At the r2SCAN level, Au3Cd [I4/mmm, #139] shows a calculated band gap of 0.0 eV.
At the r2SCAN level, Ca3Pt3Zn [Cmcm] shows an ε_2 at 3 eV excluding the intraband (Drude) term of 8.9 and an ε_2 at 5 eV excluding the intraband (Drude) term of 6.0.
According to r2SCAN, SrCaInAl [F-43m, #216] has a ħω_p (intraband, unscreened) of 5.41 eV, an energy of the lowest plasmon mode of 10.28 eV, a LSPR quality factor −ε′/ε″ (λ = 633 nm) of 0.65, an α_s (opaque sample) of 34 %, a visible light transmittance of a 10 nm film of 32 % and an interband ε_2 averaged over 800–2500 nm of 14.
According to r2SCAN, Ho3Cu4Sn4 [Immm, #71] has a per-atom electron population of the occupied Sn(5p) states of 3.2 and a DOS-weighted average of E − E_F over occupied Sn 5p states of -2.83 eV.
At the r2SCAN level, TaB [Cmcm] shows an ε_2 at 3 eV excluding the intraband (Drude) term of 12 and an ε_2 at 5 eV excluding the intraband (Drude) term of 13.
According to r2SCAN, Sr2AgAu6Si [C2/m, #12] has a product of resistivity and electron mean free path along the least favourable axis of 34.1 ×10⁻¹⁶ Ω m².
According to r2SCAN, La3Fe2Ge2N3 [I4/mmm, #139] has an average net Bader charge per La atom of 1.77 e, an average net Bader charge per Fe atom of 0.17 e, an average net Bader charge per Ge atom of -0.21 e and an average net Bader charge per N atom of -1.75 e.
At the r2SCAN+rVV10 level, C10H10N2 [P21, #4] shows an electron effective mass m* of 17.00 m_0.
According to r2SCAN, Cu3RuS4 [I-42m, #121] has a ratio of absorption cross-section to particle volume for a small sphere suspended in water at wavelengths of 400 to 700 nm of 37 μm²/μm³ and a ratio of absorption cross-section to particle volume for a small sphere suspended in water at wavelengths of 700 to 1350 nm of 4.7 μm²/μm³.
According to r2SCAN, CaLa2YFe [P4/mmm, #123] has a per-atom electron population of the occupied Fe(3d) states of 7.0 and a DOS-weighted average of E − E_F over occupied Fe 3d states of -1.69 eV.
According to r2SCAN, Hf2O(AsO4)2 [C2/m, #12] has an energy spacing of the two uppermost valence bands of 0.00 eV.
At the r2SCAN+U level, YCo2CmO6 [Pmc21] shows a per-atom electron population of the occupied Y(4d) states of 1.1, a VBM-referenced center of mass of the occupied Y 4d partial DOS of -3.58 eV, a per-atom electron population of the occupied Co(3d) states of 7.1, a VBM-referenced center of mass of the occupied Co 3d partial DOS of -3.10 eV, a Cm 6d electron count per atom (filled states) of 1.2 and an occupied Cm 6d band center relative to the VBM of -3.63 eV.
At the r2SCAN+U level, CaCo(SeO4)2 [R-3, #148] shows an electron effective mass m* of 0.50 m_0.
According to r2SCAN+U+rVV10, Na2CuMnBr6 [P1, #1] has a net spin moment of 0.4 μB per atom.
At the r2SCAN+U+rVV10 level, KMnRhCl6 [P312, #149] shows an average QTAIM atomic volume of K of 21.6 Å3, an average QTAIM atomic volume of Mn of 11.3 Å3, an average QTAIM atomic volume of Rh of 13.2 Å3 and an average QTAIM atomic volume of Cl of 30.2 Å3.
At the r2SCAN+rVV10 level, Sr5Bi2Sb2 [Cmce, #64] shows an average QTAIM atomic volume of Sr of 22.1 Å3, an average QTAIM atomic volume of Bi of 57.8 Å3 and an average QTAIM atomic volume of Sb of 49.6 Å3.